{"compound": "Ti3NbGa2", "space_group": "P4/mmm", "method": "r²SCAN", "absolute value of the nuclear quadrupole coupling constant of gallium [MHz]": 9.79, "max. NQR freq. (Ga) [MHz]": 4.89}
{"compound": "Zr2CoZn", "space_group": "P4/mmm", "method": "r²SCAN", "absolute value of the nuclear quadrupole coupling constant of cobalt [MHz]": 17.8, "max. NQR freq. (Co) [MHz]": 3.81, "Zn-site Vzz [×10²¹ V/m²]": -0.47, "EFG asymmetry parameter η at the Zn site": 0.00, "absolute value of the nuclear quadrupole coupling constant of zinc [MHz]": 1.38, "max. NQR freq. (Zn) [MHz]": 0.414}
{"compound": "BaNiAl4", "space_group": "Pmma", "method": "r²SCAN", "absolute value of the nuclear quadrupole coupling constant of nickel [MHz]": 5.20, "max. NQR freq. (Ni) [MHz]": 2.73}
{"compound": "SrCa7Mn6Ti2O24", "space_group": "Amm2", "method": "r2SCAN+U", "absolute value of the nuclear quadrupole coupling constant of titanium [MHz]": 19.1, "max. NQR freq. (Ti) [MHz]": 4.09}
{"compound": "Ba2CaMg3", "space_group": "P4/mmm", "method": "r²SCAN", "absolute value of the nuclear quadrupole coupling constant of calcium [MHz]": 1.06, "max. NQR freq. (Ca) [MHz]": 0.227}
{"compound": "Eu2BiNbO6", "space_group": "C2/m", "method": "r²SCAN", "absolute value of the nuclear quadrupole coupling constant of bismuth [MHz]": 41.1, "max. NQR freq. (Bi) [MHz]": 6.71, "Nb-site Vzz [×10²¹ V/m²]": -1.57, "EFG asymmetry parameter η at the Nb site": 0.41, "absolute value of the nuclear quadrupole coupling constant of niobium [MHz]": 12.1, "max. NQR freq. (Nb) [MHz]": 1.99}
{"compound": "AgPbBrCl2", "space_group": "P21/m", "method": "r2SCAN+rVV10", "absolute value of the nuclear quadrupole coupling constant of bromine [MHz]": 98.1, "max. NQR freq. (Br) [MHz]": 50.0}
{"compound": "SrIn2Cl4", "space_group": "C2/m", "method": "r2SCAN+rVV10", "absolute value of the nuclear quadrupole coupling constant of indium [MHz]": 83.2, "max. NQR freq. (In) [MHz]": 13.5}